Computed values

TaSeS in P3m1; r²SCAN+rVV10; density: 7.79 g/cm³; energy above competing phases: 29 meV/atom; cohesive energy: 5.75 eV/atom; states at Fermi level: 0.52 per eV per atom